First-principles data

| Formula | Space group | Case | Functional | Remark | Result |
|---|---|---|---|---|---|
| uranium oxyselenide | P4/nmm | neutral uranium-site vacancy, 24-atom supercell | PBEsol | doubtful | density of states N(E) averaged over approximately EF ± 0.4 eV 1.473 states/eV per atom; spin polarization near EF 87.91 % |
| L21 FeCo2Si | - | tin substituting for silicon, sublattice concentration 1/8 | PBEsol | - | substitution energy E_sub 1.87 eV |